DFT results

Ni₂W (space group Immm), (110) surface plane, thickness t = 10.6 Å
functional: PBEsol
surface energy: 2.74 J/m²

HfNZr₂ (space group Cmc2₁), (100) surface plane, thickness t = 4.8 Å
functional: rev-vdW-DF2
remark: doubtful: it includes the strain energy of another functional's geometry
surface energy: 2.24 J/m²

As₂GaIn₂Sb (space group I4̄m2), (100) surface plane, thickness t = 10.7 Å
functional: MACE-MPA-0 (machine-learned potential)
surface energy: 0.45 J/m²

ClCs₅F₄ (space group C2/m), (110) surface plane, thickness t = 8.1 Å
functional: PBEsol
surface energy: 0.21 J/m²

lithium zirconate (space group Cmmm), (100) surface plane, thickness t = 6.3 Å
functional: r2SCAN
surface energy: 1.19 J/m²

CaPPt (space group P2₁3), (110) surface plane, thickness t = 8.7 Å
functional: r2SCAN+SOC
surface energy: 1.03 J/m²

Cu₂MgY₂ (space group P4/mbm), (100) surface plane, thickness t = 3.8 Å
functional: r2SCAN+SOC
surface energy: 1.29 J/m²

ordered CdS₀.₇₅Te₀.₂₅ (space group R3m), (112̄0) surface plane, thickness t = 10.6 Å
functional: PBEsol
surface energy: 0.31 J/m²

As₂C₂HfTa₃ (space group P3m1), (112̄0) surface plane, thickness t = 8.3 Å
functional: PBEsol
surface energy: 2.64 J/m²

Cl₂H₃Rb₅ (space group C2/m), (010) surface plane, thickness t = 6.5 Å
functional: HSE06
remark: doubtful: the cells may differ in a second way, such as a distortion that only some of them made, so their differences needn't come from the stated change
surface energy: 0.23 J/m²

Mo₂Ta₃W₃ (space group Immm), (100) surface plane, thickness t = 8.0 Å
functional: PBEsol
surface energy: 3.88 J/m²

Ge₂Hf₂Ni (space group C2/m), (010) surface plane, thickness t = 7.8 Å
functional: HSE06
remark: doubtful: it includes the strain energy of another functional's geometry
surface energy: 2.25 J/m²

MoNb₂W₂ (space group Fmm2), (110) surface plane, thickness t = 7.8 Å
functional: HISS
remark: doubtful: it includes the strain energy of another functional's geometry
surface energy: 3.55 J/m²

ordered Ca₂AgIn₀.₅Ga₀.₅ (space group R3̄m), (112̄0) surface plane, thickness t = 13.0 Å
functional: HSE06
remark: doubtful: it includes the strain energy of another functional's geometry
surface energy: 0.66 J/m²

Rb2CaCl2I2 (space group I4/mmm), (100) surface, 5.3 Å film
functional: r2SCAN
surface energy: 0.19 J/m²

Ga₄In₄Mg (space group I4/mmm), (001) surface plane, thickness t = 4.7 Å
functional: HSE06
remark: doubtful: it includes the strain energy of another functional's geometry
surface energy: 0.46 J/m²

TlCuTiTe3 (space group P21/m), (010) surface, 3.9 Å film
functional: PET-OMat-S (machine-learned potential)
surface energy: 0.17 J/m²

Au₈Ga₂Mg (space group C2/m), (001) surface plane, thickness t = 12.4 Å
functional: PET-OMat-S (machine-learned potential)
surface energy: 0.66 J/m²

LaSc₅Zn₄ (space group P4/mmm), (101) surface plane, thickness t = 6.5 Å
functional: r2SCAN+SOC
remark: doubtful: it includes the strain energy of another functional's geometry
surface energy: 1.44 J/m²

Ti2Ru3Ga (space group P4/mmm), (110) surface, 8.6 Å film
functional: PET-OMat-S (machine-learned potential)
surface energy: 2.25 J/m²

Pd₂Pt₈Rh (space group C2/m), (100) surface plane, thickness t = 13.6 Å
functional: HSE12s
remark: doubtful: it includes the strain energy of another functional's geometry
surface energy: 1.73 J/m²

O₃VZn (space group Cmcm), (010) surface plane, thickness t = 5.1 Å
functional: PBEsol
surface energy: 0.76 J/m²

Co₄Ge₄ScSn₂ (space group I4̄2m), (001) surface plane, thickness t = 12.4 Å
functional: LDA
remark: doubtful: it includes the strain energy of another functional's geometry
surface energy: 1.58 J/m²

CuPt₂ (space group P6₃/mmc), (0001) surface plane, thickness t = 19.7 Å
functional: PBEsol+SOC
remark: doubtful: it includes the strain energy of another functional's geometry
surface energy: 1.33 J/m²

HfNbZr₃ (space group P1̄), (010) surface plane, thickness t = 21.0 Å
functional: SevenNet-l3i5 (machine-learned potential)
surface energy: 1.00 J/m²

BaRuY₃ (space group Pmma), (001) surface plane, thickness t = 13.3 Å
functional: r2SCAN+SOC
surface energy: 0.59 J/m²

La₂Ni₃Si₂ (space group C2/m), (100) surface plane, thickness t = 9.5 Å
functional: HISS+SOC
remark: doubtful: it includes the strain energy of another functional's geometry
surface energy: 1.20 J/m²

AlCuNbNi (space group F4̄3m), (110) surface plane, thickness t = 4.2 Å
functional: SevenNet-0 (machine-learned potential)
surface energy: 1.59 J/m²

Cr₃MoRh₄ (space group I4/mmm), (100) surface plane, thickness t = 3.7 Å
functional: SevenNet-l3i5 (machine-learned potential)
remark: not the ground state
surface energy: 1.69 J/m²

SbTi₃ (space group Pm3̄m), (111) surface plane, thickness t = 9.5 Å
functional: LDA
remark: doubtful: it includes the strain energy of another functional's geometry
surface energy: 1.52 J/m²

AgCu₅Ni₂ (space group Pmm2), (110) surface plane, thickness t = 10.4 Å
functional: EAM (force field)
surface energy: 1.38 J/m²

C₅Ta₂Ti₃ (space group Immm), (010) surface plane, thickness t = 8.7 Å
functional: r2SCAN+rVV10
surface energy: 2.02 J/m²